Computed values

Crystal, Case, Functional, Remark, Result
dissociation of adsorbed COH into adsorbed CO and H on Ru(10-11), -, rev-vdW-DF2, not checked against measurements, reaction energy (each species adsorbed separately) -0.59 eV
the reaction Ni(CH3N(CH3)CH2CHN(CH3)CH3)* → Ni* + CH3N(CH3)CH2CHN(CH3)CH3* on Al/Ni-terminated NiAl(110), -, rev-vdW-DF2, this method puts whole depositions too far uphill, reaction energy (each species adsorbed separately) 0.43 eV
the reaction cyclo[CCCH(O)CHCH]* → CCHCHCH(C)O* on Ir(211), -, r²SCAN+rVV10//rev-vdW-DF2, not checked against measurements, reaction energy (each species adsorbed separately) -0.75 eV
a-WO3 with 4.1 OH/nm² (W native oxide model), "reaction MoCl5 → MoCl4* + Cl* at a full inhibitor layer of butylphosphonic acid (bound by BuPO3H2 + OH* → PC4H10O3* + H2O; 1.4 per nm²), less one molecule per cell,, simulation cell cross-section 1.46 nm²", optB88-vdW//r²SCAN+rVV10, not checked against measurements; one patch of a glass that a learned potential made, reaction energy (from the separated reactants to the adsorbed products) -1.04 eV
H-passivated Si(110) with a single H bonded to every outermost Si atom, "reaction GeH4 → GeH3* + H* (opening one of the surface's Si-Si bonds), simulation cell cross-section 1.25 nm²", rev-vdW-DF2//r²SCAN+rVV10, not checked against measurements, reaction energy (from the separated reactants to the adsorbed products) 0.74 eV
"loss of one H atom from adsorbed CH2CH to the surface, forming C2H2* and H*, on Si-terminated MoSi2(112) in the tetragonal phase", -, RPBE//rev-vdW-DF2, not checked against measurements, reaction energy (each species adsorbed separately) 0.24 eV
COH(a) → CO(a) + H(a) on the (110) face of CsCl-prototype RuSi terminated by both Ru and Si, -, r²SCAN+rVV10//rev-vdW-DF2, not checked against measurements, reaction energy (each species adsorbed separately) -1.32 eV
surface reaction HI* + O* → OH* + I* on the Al-terminated Al3Ti(110) surface, -, RPBE//rev-vdW-DF2, not checked against measurements, reaction energy (each species adsorbed separately) -0.85 eV
AlH(CH3)2Cl(a) + Cu(a) → Al(CH3)2Cl(a) + CuH(a) on θ-CuAl2(001) (Al-terminated), -, r²SCAN+rVV10//rev-vdW-DF2, this method puts whole depositions too far uphill; an adsorbate has partly split; the surface itself rearranges, reaction energy (each species adsorbed separately) 0.06 eV
the reaction (CH3)2NNH2* → N(CH3)2* + NH2* on W(110), -, rev-vdW-DF2, not checked against measurements, reaction energy (each species adsorbed separately) -2.38 eV
reaction Rh(CH2CHCHCH2)* + O* → Rh* + CH2CHCHCH2O* on Rh(111), -, RPBE//rev-vdW-DF2, this method puts whole depositions too far uphill, reaction energy (each species adsorbed separately) 0.91 eV
the reaction CH3C(CH2)(CH3)N* → CH3C(CH2)CH3* + N* on Si-terminated tetragonal WSi2(112), -, r²SCAN+rVV10//rev-vdW-DF2, not checked against measurements, reaction energy (each species adsorbed separately) 0.12 eV